Simulation summary

crystal; system; functional; remark; result
free-standing ZrO2(111) (cubic P-43m parent phase, thickness of 4 cation layers); bare, held to its symmetry; r2SCAN+rVV10; "not checked against measurements; keeps its phase only while its symmetry is held"; "mean bond length in cation layer 1 (counted from the face with the higher vacuum level) 2.182 Å; mean bond length in cation layer 2 (counted from the face with the higher vacuum level) 2.178 Å; mean bond length in cation layer 3 (counted from the face with the higher vacuum level) 2.179 Å; mean bond length in cation layer 4 (counted from the face with the higher vacuum level) 2.179 Å"
freestanding HfO2 membrane with (110) faces and 6 cation layers, derived from the tetragonal P42/nmc polymorph; indexed on a 3.6 × 3.6 × 5.2 Å cell, 1×2 cell, bare, held to its symmetry; r2SCAN+rVV10; "not checked against measurements; keeps its phase only while its symmetry is held"; "mean bond length in cation layer 1 (counted from the surface, mean of both faces) 2.076 Å; mean bond length in cation layer 2 (counted from the surface, mean of both faces) 2.117 Å; mean bond length in cation layer 3 (counted from the surface, mean of both faces) 2.150 Å"
freestanding (-101)-oriented monoclinic Hf0.5Zr0.5O2 (P21/c) thin film with a thickness of 8 cation layers; Hf and Zr in alternate planes, with 3 × (O added as a peroxide) on each face per 35 Å² cell; r2SCAN+rVV10; not checked against measurements; "mean bond length in cation layer 1 (counted from the surface, mean of both faces) 2.147 Å; mean bond length in cation layer 2 (counted from the surface, mean of both faces) 2.143 Å; mean bond length in cation layer 3 (counted from the surface, mean of both faces) 2.132 Å; mean bond length in cation layer 4 (counted from the surface, mean of both faces) 2.134 Å"